Relaxed structures from a DFT study of interstitial O near the interface of amorphous ZrO2 on amorphous SiO2

They can include metastable forms and reference structures, such as a clean host or a free molecule. Learned potentials proposed many of the starting structures, and made any amorphous part.

A periodic cell (O151Si35Zr40, charge +1, net moment 1 μB), relaxed in r2SCAN:
226
Lattice="11 0 0 0 11 0 0 0 24.5741" pbc="T T T"
O 6.968 3.621 0.099
Zr 8.018 7.328 0.099
Si 7.953 2.313 0.184
Zr 3.248 10.729 0.245
O 0.69 8.666 0.533
O 1.156 3.26 0.588
O 7.02 1.186 0.94
Zr 4.296 7.549 0.883
O 9.262 2.743 1.075
Zr 10.516 4.603 1.127
O 6.206 7.978 1.224
O 1.573 0.223 1.322
O 8.65 5.725 1.372
Zr 10.74 10.306 1.378
O 8.992 8.65 1.46
Zr 7.227 10.037 1.492
O 3.956 0.836 1.9
O 3.367 9.21 1.957
O 8.979 0.065 2.135
Zr 2.206 2.087 2.084
O 0.484 5.923 2.357
O 4.09 3.323 2.538
O 3.403 6.643 2.487
Zr 5.612 1.933 2.765
O 0.148 1.505 2.962
O 7.343 2.946 3.035
O 0.187 9.073 3.046
O 5.847 10.785 3.008
Zr 7.8 4.972 3.098
Zr 9.195 1.855 3.203
O 9.741 4.085 3.213
Zr 1.677 7.651 3.295
O 7.463 9.012 3.325
O 1.55 3.512 3.519
Zr 9.326 8.258 3.581
Zr 3.733 10.421 3.562
Zr 3.905 5.026 3.717
O 5.892 5.407 3.69
O 2.516 0.965 3.955
O 8.365 6.532 4.216
Zr 0.244 5.036 4.317
O 8.181 0.552 4.563
O 2.139 5.971 4.622
O 2.772 8.747 4.583
O 5.259 1.735 4.722
O 10.949 7.168 4.665
Zr 6.757 9.997 4.87
Zr 1.032 1.944 4.965
O 9.971 2.351 5.281
O 4.752 10.134 5.293
O 3.69 3.849 5.42
O 0.222 0.083 5.492
O 7.517 4.326 5.55
O 9.107 9.082 5.471
O 6.21 8.088 5.567
O 4.416 6.256 5.652
O 1.202 3.901 5.869
Zr 6.546 6.122 5.852
O 10.112 5.162 6.031
Zr 4.219 8.325 6.24
Zr 9.251 0.173 6.285
Zr 4.388 2.202 6.468
Zr 10.104 7.217 6.56
O 2.28 1.495 6.675
Zr 8.939 3.572 6.667
Zr 2.747 5.265 6.696
O 7.141 10.483 6.936
O 8.188 6.727 7.066
Zr 1.296 10.593 7.124
O 8.265 1.756 7.221
O 0.344 8.654 7.286
O 2.824 9.4 7.41
O 0.927 6.073 7.621
O 4.826 0.596 7.707
O 5.825 2.913 7.769
O 3.335 6.932 7.761
O 8.198 10.207 7.885
O 10.565 0.259 8.006
O 3.27 3.798 8.045
O 5.931 5.882 8.014
O 5.123 8.842 8.03
O 0.354 3.282 8.155
Zr 6.785 1.028 8.527
O 8.901 4.268 8.628
Zr 1.66 7.803 8.698
O 2.084 0.252 8.958
Zr 1.899 2.272 9.027
Zr 7.794 6.109 9.019
Zr 3.992 10.392 9.13
O 9.835 6.714 9.193
Zr 10.962 4.849 9.306
Zr 4.913 7.404 9.409
Zr 5.009 3.893 9.48
O 8.578 1.275 9.844
O 3.768 2.044 9.816
O 3.207 8.557 9.83
O 6.092 10.55 9.805
O 6.958 7.692 9.856
O 0.46 9.155 9.909
Zr 10.235 10.939 9.925
O 3.955 5.739 10.107
O 6.837 4.71 10.236
O 6.185 2.271 10.294
O 1.161 6.422 10.287
O 1.526 3.824 10.549
O 0.365 1.409 10.62
Zr 8.101 3.101 10.675
O 9.137 9.384 10.835
O 9.966 4.01 11.002
Zr 10.46 7.701 10.974
Zr 7.112 9.41 11.129
O 5.132 8.438 11.383
O 3.923 10.767 11.414
O 4.153 3.855 11.597
Zr 2.733 5.292 11.659
Zr 4.324 1.854 11.82
O 8.843 6.687 11.801
Zr 0.284 2.86 12.09
Si 4.197 9.417 12.29
O 7.453 10.927 12.343
O 8.247 2.434 12.539
O 2.388 1.981 12.554
O 0.492 7.299 12.639
O 2.891 8.797 13.008
O 7.219 8.2 13.075
Si 7.3 1.274 13.213
O 5.751 1.759 13.16
O 3.452 6.12 13.314
Si 8.335 7 13.286
O 1.004 4.349 13.363
O 5.208 9.785 13.547
O 0.215 1.783 13.779
Si 1.781 1.445 13.984
O 7.687 5.778 14.115
O 2.012 10.894 14.134
Si 0.078 7.441 14.192
O 9.476 7.7 14.202
Si 6.193 8.726 14.279
Si 2.262 9.353 14.407
O 9.643 4.198 14.634
O 7.731 0.975 14.744
Si 4.34 6.149 14.657
O 5.415 7.384 14.68
Si 0.233 4.58 14.816
O 5.027 4.68 14.799
O 0.86 8.695 14.808
O 2.635 2.195 15.114
O 0.419 6.157 15.093
Si 8.312 4.853 15.309
O 7.144 9.444 15.366
O 3.278 9.192 15.64
O 7.181 3.831 15.881
Si 7.804 10.859 15.893
Si 5.566 3.886 16.114
O 3.543 6.358 16.066
O 0.663 3.833 16.176
O 4.928 2.405 16.307
Si 3.392 1.948 16.526
O 9.329 10.796 16.453
O 8.792 5.777 16.552
O 3.185 0.431 16.992
O 0.388 1.336 17.096
Si 3.425 9.852 17.106
O 6.946 0.261 17.199
Si 0.954 2.845 17.424
O 5.03 4.694 17.433
Si 4.292 6.147 17.497
O 2.564 2.826 17.612
O 4.924 9.691 17.596
Si 10.082 0.554 17.678
O 5.526 7.161 17.734
Si 8.945 5.736 18.159
O 2.495 9.065 18.162
Si 6.229 10.297 18.263
O 9.195 1.694 18.442
O 10.304 6.471 18.627
O 8.822 4.226 18.688
O 3.218 6.49 18.659
O 7.096 8.996 18.702
O 0.253 3.298 18.814
O 10.415 10.48 18.844
O 7.775 6.501 18.905
Si 6.546 7.489 18.938
Si 9.706 3.016 19.241
Si 2.643 7.894 19.279
O 5.916 0.152 19.588
O 1.218 7.628 19.913
Si 10.693 7.177 20.029
Si 9.836 10.117 20.317
O 5.892 7.23 20.394
O 9.834 8.505 20.416
O 3.607 8.416 20.492
O 8.345 10.676 20.593
Si 6.922 0.402 20.819
O 9.54 2.865 20.855
O 7.098 1.989 20.986
O 10.504 6.103 21.243
Si 4.659 7.55 21.376
O 10.785 10.838 21.424
Si 8.232 2.788 21.811
O 3.877 6.23 21.898
O 6.207 10.833 22.149
O 7.673 4.252 22.201
O 5.303 8.394 22.626
O 0.897 1.839 22.833
Si 10.64 6.535 22.802
O 0.993 7.486 22.792
Si 0.321 0.305 22.863
O 5.103 4.163 22.921
O 2.501 4.071 22.963
Si 3.784 5.096 23.069
O 8.459 1.999 23.231
Si 6.07 9.686 23.244
O 1.625 10.263 23.173
O 9.374 7.397 23.271
Si 6.597 4.563 23.383
Si 1.888 2.777 23.729
Si 1.508 8.657 23.742
O 6.696 6.096 23.809
O 10.751 5.31 23.872
O 7.474 9.34 23.986
O 10.345 0.025 24.098
O 3.096 8.615 24.09
O 3.02 1.78 24.347
O 3.807 5.88 24.479
O 5.227 10.239 24.537

A periodic cell (O151Si35Zr40, charge +1, net moment 1 μB), relaxed in r2SCAN:
226
Lattice="11 0 0 0 11 0 0 0 24.5741" pbc="T T T"
Si 8.004 2.375 0.222
O 7.081 3.765 0.221
Zr 3.279 10.719 0.271
O 0.735 8.647 0.416
O 1.251 3.255 0.572
O 7.025 1.257 0.923
Zr 4.344 7.556 0.961
O 9.324 2.817 1.089
Zr 10.688 4.669 1.087
O 8.84 5.797 1.141
Zr 10.763 10.263 1.24
O 1.56 0.238 1.298
O 6.266 8.003 1.25
O 9.038 8.695 1.378
Zr 7.263 10.077 1.502
O 3.949 0.807 1.926
O 9.069 0.149 2.001
O 3.367 9.204 1.982
Zr 2.225 2.081 2.12
O 0.607 5.914 2.356
O 4.094 3.267 2.457
O 3.404 6.657 2.55
Zr 7.804 4.908 2.647
Zr 5.65 1.916 2.72
O 0.262 1.641 3.031
O 7.397 2.946 2.999
O 0.216 9.08 2.96
O 5.865 10.789 2.972
Zr 9.295 1.91 3.156
O 9.74 4.204 3.164
Zr 1.692 7.669 3.346
O 7.59 9.139 3.323
O 5.854 5.293 3.395
Zr 9.366 8.217 3.44
O 1.726 3.625 3.563
Zr 3.731 10.427 3.595
Zr 3.756 4.912 3.654
O 8.188 6.487 3.88
O 2.567 1.008 4.002
O 8.27 0.581 4.437
Zr 0.239 5.058 4.392
O 10.879 7.138 4.547
O 2.742 8.791 4.628
O 5.372 1.722 4.672
O 2.116 5.979 4.72
Zr 6.767 10.086 4.915
Zr 1.142 1.985 5.082
O 10.015 2.428 5.22
Zr 6.501 6.157 5.218
O 4.768 10.178 5.287
O 3.848 3.887 5.415
O 9.248 9.007 5.361
O 6.24 8.159 5.499
O 4.488 6.303 5.562
O 0.328 0.162 5.684
O 7.414 4.408 5.676
O 1.232 3.902 5.971
O 10.117 5.359 6.117
Zr 9.271 0.357 6.184
Zr 4.265 8.384 6.301
Zr 4.516 2.2 6.429
Zr 9.907 7.428 6.526
Zr 8.962 3.674 6.633
O 2.478 1.627 6.706
Zr 2.833 5.254 6.714
O 7.377 10.645 6.789
O 7.941 6.512 6.944
Zr 1.038 10.141 7.245
O 8.481 1.823 7.288
O 0.631 8.098 7.285
O 2.965 9.793 7.382
O 4.969 0.562 7.623
O 3.246 7.05 7.618
O 8.118 7.81 7.641
O 6.005 2.854 7.724
O 9.97 10.287 7.829
O 0.136 3.11 7.882
O 3.484 3.72 8.034
O 1.288 5.539 8.119
O 5.184 8.723 8.073
Zr 6.859 0.938 8.354
O 5.703 5.755 8.479
O 8.838 4.237 8.579
Zr 1.939 2.272 8.659
O 1.054 0.432 8.801
Zr 7.744 6.056 9.067
Zr 1.76 7.363 9.087
Zr 4.09 10.407 9.1
Zr 10.828 4.655 9.319
O 9.789 6.497 9.305
Zr 5.199 3.92 9.361
O 3.478 1.393 9.647
Zr 4.883 7.398 9.564
O 6.131 10.444 9.741
O 8.508 1.057 9.768
O 3.187 8.671 9.768
O 0.448 8.861 9.838
Zr 10.204 10.7 9.848
O 6.906 7.516 10.128
O 6.043 2.171 10.232
O 3.408 6.098 10.156
O 6.971 4.572 10.345
O 1.388 3.49 10.361
Zr 8.038 2.856 10.742
O 0.902 6.141 10.663
O 9.062 9.254 10.809
O 9.88 3.719 10.988
O 4.035 3.761 11.122
Zr 10.351 7.588 11.088
O 10.918 0.89 11.221
Zr 7.067 9.363 11.192
O 5.08 8.399 11.501
O 3.923 10.688 11.488
Zr 4.246 1.755 11.62
Zr 2.538 5.09 11.685
Zr 0.251 2.605 12.056
O 8.889 6.605 12.102
Si 4.174 9.388 12.419
O 7.331 10.902 12.371
O 2.393 1.989 12.541
O 8.007 2.394 12.634
O 0.374 7.769 12.745
O 5.522 1.69 13.101
O 0.976 4.37 13.174
O 3.454 5.935 13.233
O 7.227 8.224 13.212
O 2.899 8.75 13.176
Si 7.067 1.217 13.262
Si 8.344 7.05 13.535
O 5.195 9.793 13.649
O 0.31 1.899 13.937
Si 1.858 1.485 14.031
O 2.021 10.917 14.173
Si 0.049 7.598 14.31
O 7.661 5.874 14.398
Si 6.139 8.705 14.38
O 9.615 4.185 14.453
O 9.445 7.797 14.469
Si 2.281 9.392 14.545
Si 0.208 4.587 14.636
Si 4.296 6.073 14.603
O 5.323 7.35 14.649
O 7.447 0.935 14.799
O 5.044 4.642 14.818
O 0.423 6.16 14.91
O 2.779 2.236 15.099
O 0.922 8.714 15.07
Si 8.373 4.762 15.348
O 7.037 9.411 15.53
O 3.353 9.309 15.746
O 7.197 3.803 15.949
O 0.665 3.873 16.011
O 3.437 6.307 15.976
Si 7.684 10.87 15.969
Si 5.583 3.928 16.178
O 9.243 10.931 16.431
O 4.929 2.47 16.486
Si 3.373 2.036 16.591
O 9.117 5.436 16.609
O 3.059 0.541 17.082
O 0.308 1.455 17.092
Si 3.368 9.974 17.215
O 6.916 0.315 17.311
Si 0.878 2.977 17.334
O 5.059 4.847 17.43
Si 4.166 6.215 17.429
O 2.483 2.963 17.581
Si 9.996 0.681 17.666
O 5.25 7.388 17.705
O 4.814 9.906 17.834
Si 8.906 5.743 18.169
O 2.418 9.117 18.192
O 7.575 6.57 18.37
Si 6.187 10.409 18.409
O 9.145 1.84 18.459
O 3.048 6.48 18.574
O 0.146 3.515 18.686
O 10.161 6.613 18.668
Si 6.418 7.543 18.813
O 6.996 9.057 18.797
O 10.309 10.572 18.808
O 8.702 4.383 19.01
Si 9.677 3.138 19.285
Si 2.593 7.901 19.252
O 5.95 0.293 19.721
O 1.171 7.703 19.918
Si 10.648 7.269 20.048
O 5.919 7.116 20.301
Si 9.845 10.21 20.318
O 3.634 8.344 20.432
O 9.808 8.6 20.458
O 8.387 10.799 20.701
Si 6.975 0.551 20.922
O 9.652 2.894 20.907
O 7.171 2.141 21.038
O 10.518 6.144 21.221
Si 4.731 7.54 21.315
O 10.916 10.898 21.331
Si 8.339 2.883 21.861
O 3.994 6.247 21.956
O 6.254 0.025 22.265
O 7.82 4.351 22.3
O 5.399 8.511 22.459
O 1.139 7.481 22.699
Si 0.444 0.32 22.785
O 1.018 1.853 22.799
Si 10.778 6.548 22.766
O 2.63 4.069 22.982
O 5.223 4.173 22.98
Si 3.895 5.108 23.118
O 1.736 10.261 23.118
Si 6.095 9.761 23.222
O 8.501 2.073 23.277
O 9.528 7.429 23.257
Si 6.694 4.644 23.434
Si 2.005 2.767 23.723
Si 1.623 8.648 23.669
O 10.949 5.329 23.819
O 6.716 6.192 23.8
O 7.508 9.395 23.945
O 10.42 0.026 23.975
O 3.191 8.596 24.093
O 3.113 1.746 24.331
O 3.898 5.876 24.539
Zr 8.093 7.436 24.549
O 5.259 10.227 24.554

A periodic cell (O151Si35Zr40, charge +2), relaxed in r2SCAN:
226
Lattice="11 0 0 0 11 0 0 0 24.5741" pbc="T T T"
O 7.101 3.763 0.13
Zr 8.04 7.425 0.091
Si 8.038 2.423 0.2
Zr 3.317 10.753 0.225
O 1.245 3.298 0.553
O 0.854 8.716 0.667
O 7.057 1.301 0.904
Zr 4.35 7.573 0.887
O 9.336 2.842 1.123
Zr 10.71 4.579 1.196
O 6.245 8.076 1.171
O 1.665 0.271 1.344
O 9.075 8.847 1.303
Zr 7.269 10.141 1.398
Zr 10.797 10.429 1.438
O 8.714 6.214 1.792
O 4.027 0.892 1.89
O 3.463 9.275 1.918
O 8.988 0.194 2.098
Zr 2.279 2.13 2.085
O 0.658 5.925 2.33
O 4.159 3.377 2.516
O 3.441 6.705 2.504
Zr 5.68 1.981 2.718
O 5.904 10.788 2.941
O 0.178 1.474 2.962
O 7.403 3.019 3.033
O 0.103 9.097 3.052
Zr 9.246 1.914 3.189
Zr 1.618 7.659 3.204
Zr 9.285 8.058 3.233
O 7.53 8.993 3.198
O 9.82 4.161 3.267
Zr 7.863 5.015 3.278
O 1.573 3.535 3.442
Zr 3.77 10.488 3.511
Zr 3.935 5.064 3.699
O 5.931 5.448 3.709
O 2.581 1.046 3.966
Zr 0.357 5.015 4.438
O 8.105 0.545 4.512
O 8.304 6.61 4.505
O 10.871 7.106 4.471
O 2.744 8.786 4.522
O 5.319 1.713 4.649
O 2.167 6.027 4.664
Zr 6.776 9.947 4.756
Zr 1.16 2.01 5.041
O 4.78 10.144 5.216
O 9.999 2.276 5.27
O 3.839 3.864 5.387
O 6.12 8.066 5.447
O 9.076 9.088 5.355
O 7.596 4.336 5.547
O 4.433 6.252 5.646
O 0.335 0.112 5.663
O 1.267 3.885 5.908
Zr 6.519 6.124 5.852
Zr 9.313 0.221 6.092
O 10.124 5.267 6.146
Zr 4.102 8.351 6.065
Zr 9.79 7.327 6.27
Zr 4.471 2.199 6.398
O 2.429 1.603 6.707
Zr 9.019 3.546 6.697
Zr 2.793 5.18 6.676
O 7.079 10.374 6.995
O 8.268 1.652 7.139
O 8.05 6.736 7.179
O 0.515 8.081 7.173
Zr 1.013 10.111 7.237
O 2.951 9.67 7.381
O 3.337 7.055 7.646
O 4.884 0.618 7.681
O 5.934 2.938 7.705
O 6.836 9.159 7.726
O 9.926 10.339 7.82
O 5.391 8.906 7.857
O 3.425 3.699 8.041
O 0.018 2.997 8.145
O 1.285 5.552 8.089
O 5.835 5.774 8.186
Zr 6.736 1.116 8.478
Zr 1.856 2.272 8.646
O 8.772 4.181 8.628
O 1.11 0.364 8.8
Zr 1.692 7.432 8.885
Zr 7.819 6.056 9.113
Zr 3.986 10.496 9.155
Zr 10.857 4.637 9.34
O 9.828 6.504 9.345
Zr 5.108 4.031 9.395
Zr 4.886 7.363 9.472
O 3.409 1.402 9.721
O 3.262 8.589 9.695
O 0.464 8.928 9.734
O 8.473 1.171 9.756
O 5.989 10.526 9.818
Zr 10.171 10.783 9.824
O 6.905 7.643 9.903
O 3.835 5.822 10.106
O 6.031 2.26 10.184
O 1.406 3.565 10.413
O 6.869 4.683 10.361
O 1.114 6.284 10.591
Zr 8.036 2.981 10.732
O 9.077 9.291 10.761
O 9.876 3.819 11.042
O 10.93 0.98 11.149
Zr 10.437 7.659 11.055
O 4.024 3.685 11.218
Zr 7.055 9.381 11.181
O 5.089 8.344 11.447
O 3.833 10.619 11.48
Zr 4.196 1.711 11.677
Zr 2.586 5.086 11.677
O 8.918 6.656 11.993
Zr 0.236 2.651 12.095
O 7.419 10.92 12.309
Si 4.176 9.321 12.389
O 2.36 1.949 12.559
O 8.017 2.432 12.6
O 0.405 7.776 12.737
O 5.562 1.63 13.073
O 7.258 8.217 13.138
Si 7.124 1.216 13.225
O 1.031 4.374 13.185
O 3.48 5.943 13.209
O 2.939 8.696 13.212
Si 8.381 7.043 13.453
O 5.25 9.77 13.557
O 0.285 1.877 13.943
Si 1.83 1.445 14.05
O 2.014 10.877 14.161
O 7.699 5.851 14.293
Si 0.074 7.596 14.305
Si 6.18 8.689 14.326
O 9.465 7.777 14.413
O 9.657 4.2 14.452
Si 4.327 6.073 14.583
O 5.364 7.34 14.595
Si 2.311 9.367 14.567
O 7.548 0.911 14.744
Si 0.249 4.594 14.652
O 5.061 4.636 14.787
O 0.462 6.166 14.91
O 2.766 2.197 15.101
O 0.941 8.701 15.081
Si 8.394 4.788 15.319
O 7.08 9.389 15.466
O 3.385 9.312 15.767
O 7.221 3.819 15.91
Si 7.693 10.852 15.941
O 0.691 3.865 16.015
O 3.483 6.326 15.956
Si 5.604 3.927 16.153
O 4.94 2.473 16.446
O 9.218 10.88 16.501
Si 3.392 2.024 16.587
O 9.09 5.519 16.578
O 3.097 0.53 17.091
O 0.309 1.432 17.074
O 6.791 0.304 17.189
Si 0.894 2.95 17.332
Si 3.351 9.958 17.253
O 5.085 4.843 17.405
Si 4.228 6.234 17.407
O 2.498 2.943 17.579
O 5.359 7.371 17.632
Si 10.019 0.649 17.695
O 4.755 9.847 17.963
Si 8.939 5.739 18.168
O 2.346 9.105 18.186
Si 6.166 10.423 18.371
O 9.148 1.799 18.47
O 7.665 6.615 18.473
O 3.126 6.523 18.559
O 0.154 3.487 18.672
O 10.236 6.515 18.721
O 7.032 9.101 18.734
Si 6.466 7.581 18.795
O 8.695 4.337 18.923
O 10.393 10.579 18.856
Si 9.68 3.119 19.261
Si 2.594 7.906 19.259
O 6 0.361 19.652
O 1.219 7.607 19.989
Si 10.681 7.213 20.099
O 5.908 7.187 20.269
Si 9.87 10.181 20.341
O 3.626 8.403 20.425
O 9.852 8.568 20.447
O 8.397 10.76 20.662
Si 7.01 0.549 20.875
O 9.681 2.92 20.885
O 7.218 2.127 21.048
O 10.503 6.145 21.325
Si 4.715 7.571 21.288
O 10.859 10.86 21.442
Si 8.378 2.9 21.849
O 3.968 6.266 21.897
O 7.816 4.366 22.236
O 6.259 10.99 22.188
O 5.38 8.491 22.478
O 0.985 1.85 22.827
Si 0.393 0.321 22.878
O 2.596 4.097 22.942
O 5.212 4.207 22.92
Si 10.655 6.577 22.874
O 1.039 7.47 22.913
Si 3.878 5.13 23.059
Si 6.108 9.757 23.176
O 1.679 10.262 23.215
O 8.595 2.112 23.273
O 9.424 7.497 23.302
Si 6.695 4.644 23.379
Si 1.99 2.795 23.693
O 6.753 6.176 23.815
Si 1.582 8.665 23.818
O 7.509 9.392 23.92
O 10.68 5.359 23.975
O 10.427 0.067 24.129
O 3.191 8.623 24.07
O 3.108 1.806 24.331
O 3.881 5.895 24.482
O 5.289 10.302 24.494

A periodic cell (O151Si35Zr40, charge +2), relaxed in r2SCAN:
226
Lattice="11 0 0 0 11 0 0 0 24.5741" pbc="T T T"
Zr 8.077 7.389 0.018
O 7.059 3.682 0.132
Si 8.029 2.35 0.17
Zr 3.259 10.722 0.27
O 0.769 8.605 0.517
O 1.2 3.278 0.556
O 7.101 1.216 0.928
Zr 4.35 7.556 0.875
O 9.337 2.785 1.067
Zr 10.655 4.674 1.116
O 8.775 5.764 1.213
O 6.262 7.987 1.199
Zr 10.764 10.217 1.314
O 1.56 0.213 1.38
O 9.036 8.654 1.464
Zr 7.28 10.055 1.467
O 3.977 0.831 1.897
O 3.371 9.203 1.969
O 9.08 0.091 2.135
Zr 2.244 2.125 2.076
O 4.171 3.306 2.443
O 0.519 6.014 2.396
O 3.435 6.649 2.475
Zr 5.679 1.927 2.706
Zr 7.802 4.978 2.798
O 5.881 10.779 2.945
O 7.393 2.996 2.983
O 0.241 1.716 3.053
Zr 9.268 1.935 3.13
O 0.189 9.041 3.072
O 9.753 4.18 3.188
Zr 1.742 7.665 3.259
O 7.472 9.009 3.288
O 1.747 3.683 3.41
O 5.899 5.364 3.529
Zr 3.848 4.958 3.634
Zr 9.35 8.277 3.642
Zr 3.735 10.464 3.561
O 2.612 1.084 3.991
O 8.221 6.503 4.072
Zr 0.258 5.065 4.375
O 8.093 0.678 4.48
O 2.139 6.059 4.629
O 2.784 8.796 4.579
O 5.346 1.74 4.659
O 10.797 7.126 4.813
Zr 6.807 10.046 4.79
Zr 1.187 2.122 5.019
O 4.816 10.166 5.226
O 9.946 2.325 5.312
O 3.829 3.904 5.41
O 8.995 9.377 5.37
O 0.382 0.206 5.53
Zr 6.594 6.17 5.483
O 4.504 6.309 5.588
O 6.27 8.179 5.596
O 7.289 4.263 5.73
O 1.23 3.97 5.856
Zr 9.395 0.354 6.031
O 9.958 5.043 6.04
Zr 4.25 8.377 6.19
Zr 4.516 2.229 6.403
Zr 2.754 5.259 6.617
O 2.454 1.659 6.728
Zr 8.761 3.498 6.702
Zr 10.124 6.915 6.805
O 8.088 1.534 7.14
O 8.095 6.644 7.05
Zr 1.167 10.366 7.157
O 0.511 8.425 7.287
O 2.993 9.708 7.263
O 4.987 0.582 7.579
O 3.234 7.045 7.634
O 7.205 10.091 7.561
O 0.876 5.881 7.727
O 5.812 2.994 7.858
O 10.204 10.842 7.887
O 5.17 8.903 8.01
O 3.282 3.907 8.107
O 0.166 3.025 8.232
O 8.111 9.486 8.184
O 5.746 5.849 8.361
O 8.786 4.201 8.647
Zr 6.636 1.196 8.677
Zr 1.979 2.325 8.767
O 1.728 0.275 8.885
Zr 1.643 7.608 8.867
Zr 7.718 6.101 9.042
O 9.785 6.639 9.133
Zr 3.873 10.545 9.054
Zr 10.874 4.661 9.326
Zr 5.037 4.139 9.507
Zr 4.883 7.496 9.452
O 3.722 1.656 9.684
O 3.157 8.68 9.723
O 8.463 1.248 9.831
O 6.957 7.789 9.822
O 0.38 9.016 9.871
O 5.948 10.636 9.894
Zr 10.125 10.812 9.917
O 3.773 5.93 10.183
O 6.096 2.384 10.353
O 6.881 4.768 10.392
O 1.035 6.289 10.388
O 1.464 3.676 10.466
Zr 8.065 3.092 10.783
O 9.08 9.339 10.926
O 0.068 1.125 10.954
O 9.933 3.927 11.046
Zr 10.37 7.637 11.016
Zr 7.029 9.472 11.193
O 4.032 3.802 11.367
O 5.077 8.436 11.4
O 3.795 10.725 11.467
Zr 4.268 1.784 11.711
Zr 2.599 5.222 11.708
O 8.78 6.626 11.82
Zr 0.29 2.732 12.094
Si 4.137 9.4 12.333
O 7.442 10.966 12.375
O 2.375 1.989 12.548
O 8.102 2.48 12.637
O 0.451 7.392 12.648
O 5.618 1.704 13.127
O 7.191 8.199 13.081
O 2.88 8.733 13.09
Si 7.18 1.284 13.268
O 1.002 4.392 13.269
O 3.445 6.016 13.309
Si 8.292 6.986 13.308
O 5.205 9.783 13.537
O 0.278 1.864 13.895
Si 1.832 1.456 14.018
O 7.65 5.775 14.147
O 2.016 10.892 14.123
Si 0.047 7.476 14.213
O 9.439 7.694 14.21
Si 6.164 8.714 14.296
Si 2.238 9.357 14.459
O 9.649 4.217 14.577
Si 0.244 4.586 14.747
Si 4.33 6.105 14.659
O 5.372 7.371 14.652
O 7.594 0.983 14.792
O 5.05 4.657 14.824
O 0.824 8.718 14.86
O 0.428 6.162 15.045
O 2.751 2.184 15.1
Si 8.33 4.843 15.307
O 7.108 9.434 15.388
O 3.262 9.216 15.688
O 7.214 3.823 15.905
Si 7.761 10.857 15.92
O 0.698 3.831 16.095
O 3.539 6.335 16.066
Si 5.601 3.888 16.153
O 4.979 2.405 16.376
O 9.306 10.829 16.423
O 8.845 5.761 16.537
Si 3.436 1.963 16.553
O 3.193 0.457 17.037
O 0.389 1.353 17.065
O 6.938 0.258 17.243
Si 3.418 9.878 17.152
Si 0.961 2.867 17.369
O 5.06 4.715 17.456
Si 4.306 6.161 17.495
Si 10.078 0.576 17.649
O 2.567 2.86 17.586
O 5.54 7.185 17.707
O 4.91 9.7 17.655
Si 8.966 5.744 18.145
O 2.482 9.095 18.203
Si 6.219 10.307 18.311
O 9.203 1.718 18.423
O 10.329 6.473 18.61
O 0.251 3.344 18.748
O 8.811 4.247 18.705
O 3.241 6.517 18.661
O 7.093 9.012 18.741
O 10.403 10.495 18.814
O 7.798 6.532 18.864
Si 6.554 7.496 18.923
Si 9.722 3.039 19.214
Si 2.658 7.909 19.296
O 5.923 0.176 19.63
O 1.233 7.632 19.922
Si 10.709 7.185 20.008
Si 9.852 10.124 20.294
O 5.904 7.204 20.375
O 9.843 8.511 20.39
O 3.624 8.418 20.515
O 8.372 10.7 20.614
Si 6.954 0.439 20.835
O 9.594 2.881 20.834
O 7.144 2.026 20.988
O 10.532 6.105 21.224
Si 4.696 7.555 21.373
O 10.835 10.822 21.395
Si 8.292 2.818 21.794
O 3.933 6.234 21.924
O 7.741 4.281 22.209
O 6.237 10.901 22.181
O 5.365 8.423 22.601
O 1.075 7.498 22.736
Si 0.36 0.291 22.834
O 0.93 1.828 22.82
Si 10.723 6.55 22.766
O 5.172 4.163 22.947
O 2.572 4.052 22.955
Si 3.844 5.09 23.079
O 8.523 2.036 23.223
O 9.471 7.432 23.246
Si 6.092 9.725 23.238
O 1.667 10.259 23.182
Si 6.664 4.592 23.382
Si 1.927 2.768 23.706
Si 1.582 8.643 23.713
O 6.744 6.131 23.793
O 10.879 5.351 23.856
O 7.514 9.389 23.97
O 3.164 8.615 24.077
O 10.376 10.989 24.065
O 3.031 1.758 24.355
O 3.86 5.873 24.495
O 5.252 10.247 24.549
